Simulation summary

Cs₄K₂BiP (No. 187) | r²SCAN+rVV10 | per-atom electron population of the occupied Bi(6p) states: 4.8 | occupied Bi 6p band centre relative to the VBM: -0.43 eV | per-atom electron population of the occupied P(3p) states: 4.7 | occupied P 3p band centre relative to the VBM: -0.33 eV
Sc₃Ga (No. 71) | DFT-r2SCAN | average QTAIM atomic volume of Sc: 15.8 Å^3 | average QTAIM atomic volume of Ga: 32.9 Å^3